Calculated properties

## thermal (plasma-free) ALD of Pt on Pt(111), PtF6 + (CH3)3CNH2 chemistry, doses: 10 Pa for 2 s then 100 Pa for 10 s, with 5 s purges
a mean-field microkinetic model on RPBE//rev-vdW-DF2 (worse than guessing on published processes) results
remark: this model missed its lab check; etching; that may be false, as this functional puts deposition too far uphill
net GPC (Pt, 200 °C): -4.2 atoms/nm²
net GPC (Pt, 300 °C): -210 atoms/nm²
net GPC (Pt, 400 °C): -45000 atoms/nm²